DFT results

1. ilmenite-type zinc metagermanate (R-3), chlorine substituting for oxygen (Cl_{O}), under the most favorable growth conditions for the defect: r2SCAN with HSE06 band edges formation energy (EF = Eg/2) 1.46 eV
2. dolomite calcium magnesium carbonate (R-3), cobalt substituting for magnesium (Co_{Mg}), under the most favorable growth conditions for the defect: r2SCAN with HSE06 band edges formation energy (EF = Eg/2) 0.03 eV
3. monoclinic yttrium aluminum nitride (YAl3N4) (Cm), manganese-for-yttrium substitution, in the growth that favours it most: r2SCAN with HSE06 band edges (remark: Its formation energy is below zero at every Fermi level, so either the crystal takes up this defect in bulk, or a competing phase that would limit it isn't listed) formation energy (EF = Eg/2) -0.99 eV
4. rock-salt cadmium(II) oxide, sulfur substituting for oxygen (S_{O}), under the most favorable growth conditions for the defect: r2SCAN with HSE06 band edges (remark: further charges may be stable) formation energy (EF = Eg/2) 1.11 eV
5. Tb₃ONSe₂ (C2/m), sulfur substituting for nitrogen (S_{N}), under the most favorable growth conditions for the defect: r2SCAN with HSE06 band edges (remark: further charges may be stable) formation energy (EF = Eg/2) -0.04 eV
6. rutile stannic oxide (P4₂/mnm), aluminum interstitial (Alᵢ), under the most favorable growth conditions for the defect: r2SCAN with HSE06 band edges (remark: further charges may be stable) formation energy (EF = Eg/2) -0.99 eV
7. Cd2ZnTe2Se (Cmc21), Mn on Zn's site, in the growth that favours it most: r2SCAN+rVV10 with HSE06 band edges (remark: further charges may be stable) formation energy (EF = Eg/2) 0.10 eV
8. hafnium(IV) nitride (C2/m), tantalum substituting for hafnium (Ta_{Hf}), Wyckoff position 4i (0.23, 0, 0.73), at the chemical potential limit that most favours the defect: r2SCAN with HSE06 band edges (remark: further charges may be stable) formation energy (EF = Eg/2) -0.82 eV
9. tantalum vanadium oxide (Ta₉VO₂₅) (I-4), silicon substituting for vanadium (Si_{V}), under the most favorable growth conditions for the defect: r2SCAN with HSE06 band edges (remark: further charges may be stable) formation energy (EF = Eg/2) 0.35 eV
10. indium gallium zinc oxide (R3m), magnesium substituting for indium (Mg_{In}), under the most favorable growth conditions for the defect: r2SCAN with HSE06 band edges formation energy (EF = Eg/2) 1.26 eV
11. aluminum orthovanadate (P-1), silicon substituting for vanadium (Si_{V}), Wyckoff position 2i (0.2, 0.1, 0.84), at the chemical potential limit that most favours the defect: r2SCAN with HSE06 band edges (remark: further charges may be stable) formation energy (EF = Eg/2) 1.14 eV
12. copper niobium oxide (CuNb₃O₈) (P2₁/c), iron substituting for niobium (Fe_{Nb}), lattice site 4e (0.25, 0.75, 0.42), growth environment where the defect forms most readily: r2SCAN with HSE06 band edges (remark: further charges may be stable) formation energy (EF = Eg/2) -0.68 eV
13. barium trimolybdate (P2₁/c), niobium substituting for molybdenum (Nb_{Mo}), lattice site 4e (0.33, 0.65, 0.63), growth environment where the defect forms most readily: r2SCAN with HSE06 band edges (remark: further charges may be stable) formation energy (EF = Eg/2) 1.39 eV
14. LiTlNd₂Mo₄O₁₆ (C2/c), niobium substituting for molybdenum (Nb_{Mo}), Wyckoff site 8f, x = 0.02, y = 0.06, z = 0.09, optimal growth conditions for forming this defect: r2SCAN with HSE06 band edges (remark: further charges may be stable) formation energy (EF = Eg/2) 0.57 eV
15. barium tin oxide (Ba₄Sn₃O₁₀) (I4/mmm), promethium substituting for barium (Pm_{Ba}), lattice site 4e (0, 0, 0.3), growth environment where the defect forms most readily: r2SCAN with HSE06 band edges (remark: further charges may be stable) formation energy (EF = Eg/2) -0.62 eV
16. Pb5Zr4TiO15 (Cm), Nb on Zr's site, site 2a at 0.45 0 0.32, in the growth that favours it most: r2SCAN with HSE06 band edges (remark: further charges may be stable) formation energy (EF = Eg/2) -0.56 eV
17. CdGaON (Pca2₁), oxygen-on-nitrogen antisite defect (O_{N}), equilibrated with the crystal's decomposition phases: r2SCAN with HSE06 band edges (remark: further charges may be stable; Its formation energy is below zero at every Fermi level, so either the crystal takes up this defect in bulk, or a competing phase that would limit it isn't listed) formation energy (EF = Eg/2) -1.12 eV
18. magnesium niobium oxide (Mg₄Nb₂O₉) (P-3c1), titanium substituting for niobium (Ti_{Nb}), under the most favorable growth conditions for the defect: r2SCAN with HSE06 band edges formation energy (EF = Eg/2) 0.51 eV
19. barium strontium oxide (BaSr₂O₃) (Immm), potassium substituting for barium (K_{Ba}), under the most favorable growth conditions for the defect: r2SCAN with HSE06 band edges formation energy (EF = Eg/2) -0.75 eV
20. rock-salt CaSe (Fm-3m), Mn on Ca's site, in the growth that favours it most: r2SCAN+rVV10 with HSE06 band edges formation energy (EF = Eg/2) 0.43 eV
21. ferroelectric orthorhombic hafnium dioxide, arsenic substituting for hafnium (As_{Hf}), under the most favorable growth conditions for the defect: r2SCAN with HSE06 band edges formation energy (EF = Eg/2) 0.95 eV
22. Hf₃O₃N₂ (Cm), nitrogen-on-oxygen antisite defect (N_{O}), lattice site 2a (0.17 0 0.87), growth environment most favourable for its incorporation: r2SCAN with HSE06 band edges (remark: further charges may be stable) formation energy (EF = Eg/2) 0.12 eV
23. Ba2SrO3 (Immm), interstitial Sr, in the growth that favours it most: r2SCAN with HSE06 band edges (remark: further charges may be stable) formation energy (EF = Eg/2) 1.73 eV
24. hafnium germanate (I4₁/a), terbium substituting for hafnium (Tb_{Hf}), under the most favorable growth conditions for the defect: r2SCAN with HSE06 band edges formation energy (EF = Eg/2) -0.24 eV